Simulation summary

Within rVV10, BrH2Lu (R-3m) is found to have an elastic stiffness coefficient c13 of 10.61 GPa, an elastic stiffness coefficient c33 of 52.90 GPa, an elastic stiffness coefficient c44 of 9.80 GPa and a ν (Hill average) of 0.264. Within r2SCAN meta-GGA, alpha-SSn (-1.2% (010) biaxial strain) is found to have a ΔE vs. the undeformed cell of 0.922 meV per atom and a mean biaxial stress (tension positive) of -0.457 GPa. Within DFT-LDA, MgSnZn (P63mc) is found to have a calculated bandgap of 0.00 eV. Within HSE06+D3(BJ), Br2ILa (Cmc21) is found to have an effective mass of electrons of 1.08 m_e.